Computed values

* monoclinic zirconium dioxide (space group P2_1/c), nearest-neighbor H_{i}–Ca_{Zr} pair, charge 0, spin 1/2, about C1 symmetry, nucleus: Ca with 1 H at 2.21 Å and 7 O at 2.22 to 2.50 Å, part of the defect, 2.5 Å from the atom with the most spin: HSE06 (remark: this charge is never the stable one; the isotropic part lacks core polarization) ⁴³Ca principal hyperfine constant A_1 (smallest in magnitude) 0.87 MHz, intermediate-magnitude principal value of the ⁴³Ca hyperfine tensor 0.91 MHz, ⁴³Ca principal hyperfine constant A_3 (largest in magnitude) -2.57 MHz
* alpha-aluminum oxide, nearest-neighbor Hf_{Al}–Ca_{Al} pair, charge +2, spin 1, about C1 symmetry, nucleus: Ca with 6 O at 2.06 to 2.38 Å, part of the defect, 4.13 Å from the atom with the most spin: HSE06 (remark: the isotropic part lacks core polarization) ⁴³Ca principal hyperfine constant A_1 (smallest in magnitude) -9.63 MHz, intermediate-magnitude principal value of the ⁴³Ca hyperfine tensor -12.4 MHz, ⁴³Ca principal hyperfine constant A_3 (largest in magnitude) -16.2 MHz